* amorphous HfO₂ with a surface fluorine density of 6.7 nm⁻², C atom (bonded to 2 O and C) of intact adsorbed acetic acid, adsorbate coverage of 0.84 per nm²: PBEsol ΔSCF on r2SCAN+rVV10 geometries (remark: its lab check passed, but had no case like this; one small patch, and a learned potential made the glass; the surface is metastable, as it has a lower form; at best metastable, as a reacted form is lower; a bond of the surface opens; less sure, as electrons probably drifted into a level that the hole pulls down) C 1s BE (vs. E_vac of the adsorbate-free surface, one-point calibration to experiment) 295.05 eV